Simulation summary

formula; system; functional; TS distance between the H and Ga atoms that become bonded [Å]; d(C–H) at the TS (bond cleaved) [Å]; TS bond length of the shorter of the two Ga–C bonds that are cleaved [Å]; transition-state interatomic distance of the Ga–C bond broken in the reaction, larger of two values [Å]; lower bound on the imaginary frequency of the transition state [cm^-1]
otherwise clean GaAs(110); "reaction Ga(C2H5)2* → GaC2H5* + H* + C2H4(g) (β-hydride elimination; the group's β H atom goes to a surface Ga atom that is three or more bonds from its site) at two bonded surface atoms (Ga-H and As-Ga(C2H5)2), 1.35 nm² cell"; r2SCAN+rVV10; 1.97; 1.67; 2.11; 2.38; 705